We ran PBEsol on hexagonal Fe2InSb [P-6m2] and found that its V/N is 17 Å³/atom. When monoclinic RbAu3S2 [C2/m] (-0.75% strain applied along the [010] axis) is calculated with r2SCAN, the average electron effective mass is 0.38 m0. When orthorhombic SnSi2O6 [C222] is calculated with PBE, the average electron effective mass is 0.62 m0. We ran PW91 on orthorhombic La4Mn3CoSi4 [Pmm2] (remark: doubtful: it includes the strain energy of another functional's geometry) and found that its formation energy per atom is -0.5 eV atom⁻¹. We ran BLYP on monoclinic ordered Hf0.5Zr0.5NbO4 [P2/m] and found that its density of electronic states g(E) within roughly 0.4 eV on either side of the Fermi level is 0.640 states/eV per atom. We ran optB88-vdW on rhombohedral ZnIn5 [R32] and found that its V/N is 27 Å³/atom. When orthorhombic TaMoRuCo [Pmmm] is calculated with PBE, the V/N is 14 Å³/atom. We ran r2SCAN on hexagonal CaHgOS [P63mc] ((0001) plane strained biaxially by +0.8%) and found that its ΔE vs. the undeformed cell is 0.888 meV per atom and its mean in-plane stress (negative in compression) is 0.892 GPa. We ran SevenNet-0 (machine-learned potential) on hexagonal CsTaS3 [P63mc] and found that its V/N is 30 Å³/atom. We ran PBEsol on Co2Ni2SiGe3 [Pm] and found that its minimum first-shell distance around Co is 2.325 angstrom and its longest Co–neighbour distance in the first coordination sphere is 2.843 angstrom. We ran PBE on orthorhombic YCr5Fe7 [Imm2] and found that its net magnetic moment μ is 0.6 μ_B/atom. We ran PBE on monoclinic In3Sn2 [C2/m] and found that its formation energy per atom is 0.0 eV atom⁻¹.